DFT results

Crystal	Symmetry	System	Theory	Result
ordered GaTe$_{0.25}$Se$_{0.5}$S$_{0.25}$	P3m1	-	PBE+D3(BJ)	cell volume per atom 25.2 Å³ per atom
ordered Mg$_{0.75}$Zn$_{0.25}$O	C2/m	-	DFT-PBE	enthalpy of formation -2.37 eV per atom
O$_{6}$PbSrTi$_{2}$	P4mm	-1.5% uniaxial strain along [110]	rVV10	cell volume per atom 12.5 Å³ per atom
Mn$_{3}$O$_{6}$Se	R$\bar{3}$	on the lattice of Mn3TeO6	DFT-PBE	total magnetic moment per atom 1.30 μ_B/atom
N$_{8}$Pb$_{3}$Si$_{3}$	P$\bar{6}$	-	PET-OMAD-S (machine-learned potential)	arithmetic mean of the Voigt and Reuss shear moduli 62.44 GPa; E$_{VRH}$ 158.2 GPa; elastic modulus C$_{11}$ 198.5 GPa; elastic modulus C$_{12}$ 83.40 GPa; elastic modulus C$_{13}$ 42.52 GPa; elastic modulus C$_{33}$ 288.5 GPa
Ca3Mn2O7	Cmcm	-3.6% biaxial strain in the (001) plane	B3LYP	maximum atom-resolved spin moment 2.716 μB
InTe	-	sheet, +0.5% biaxial strain in its plane	DFT-PBE	mean NN distance 2.855 Å; out-of-plane distance between the outermost atoms 5.579 Å; min. Te–1NN distance 2.889 Å; maximum first-shell Te–neighbour separation r$_{max}$ 2.889 Å
ordered Si$_{1.5}$Ge$_{0.5}$C	P3m1	at 1.5 GPa	LAK	D(E) averaged from about 0.4 eV below to about 0.4 eV above E$_{F}$ 0.196 states/eV per atom